At the RPBE on r²SCAN geometries level, substitutional Y on the Zr site in amorphous Zr41Si11N48 (mean over sites) (remark: not checked against measurements; a learned potential made the glass; some hops don't start from their lowest state; sites were chosen for an easy hop of the host's atom) shows a barrier to hop into a neighbouring Zr vacancy of 1.31 eV.